(11-20) La2ZnVO6 surface (space group #148), 5.6 Å film / LDA / IP: 3.48 eV
AsP3 (space group #6), nanosheet, 3 layers / SCAN+rVV10 (remark: doubtful) / IP: 5.11 eV